Calculated properties

At the r²SCAN on HSE06 geometries level, a vacancy of Ga next to interstitial F in wurtzite GaN (space group P63mc) (charge +1, spin 3/2, about C3v symmetry, nucleus: Ga with 4 N at 1.93 to 1.94 Å, 1.93 Å from the atom with the most spin, mean of 3 alike) (remark: a state with opposed spins is lower; the ground state is unsure; the isotropic part lacks core polarization; in a test radical the isotropic part was over 25% off the all-electron value) shows an isotropic ⁶⁹Ga hyperfine coupling a of -35.4 MHz and an axial ⁶⁹Ga hyperfine coupling b (A∥ = a + 2b) of 1.22 MHz.